Computed values

According to TPSS, CaSr2BaO4 (Cmmm, orthorhombic) has a hole mass (harmonic mean over directions) of 1.039 m_e and an energy of mixing from BaSr3O4 and BaCa3O4 in the Cmmm structure of -2.549 meV/atom.
At the PET-OMAD-S (machine-learned potential) level, Zn2AgMgSe4 (I-42m, tetragonal) shows a volume of 24 Å³ per atom.
At the r2SCAN+SOC level, Al3LaMg4 (P4/mmm, tetragonal) shows a volume of 24 Å³ per atom.
According to DFT (LDA), NbAlSr2O6 (Fm-3m, cubic) (-0.5% biaxial strain in the (110) plane) has an energy relative to the unstrained cell of 0.840 meV/atom and a mean in-plane stress, positive in tension of -2.052 GPa.
According to DFT (LDA), Mg4CdO5 (I-4m2, tetragonal) has a volume of 13 Å³ per atom.
At the DFT (LDA) level, Al3Cu2AuZrSc2 (Amm2, orthorhombic) shows a density of states within about 0.2 eV of the Fermi level of 0.690 states/eV per atom.
At the DFT-r2SCAN level, BeHgCd2S4 (R3m) shows a calculated smallest direct gap of 1.155 eV.
At the PET-OMAD-S (machine-learned potential) level, WV3C4 (P-6m2) shows a volume of 9 Å³ per atom.
According to DFT-HSE06, Sn2CdBeSb4 (I-42m, tetragonal) has an energy of formation of -0.1 eV per atom.
According to DFT-r2SCAN, Pt2NaSe3 (R-3m, rhombohedral) has a mean electron mass of 0.31 electron masses.
According to DFT-PBEsol, PbAuCsTe2 (Cmme, orthorhombic) (remark: doubtful) has a mean electronic relative permittivity of 7.385 and a long-wavelength refractive index (mean over directions) of 2.717.
According to r2SCAN+D3(BJ), 2H-WSe2 (+3.6% shear strain between [11-20] and [1-100]) has an energy relative to the unstrained cell of 6.721 meV/atom and a shear stress of 2.909 GPa.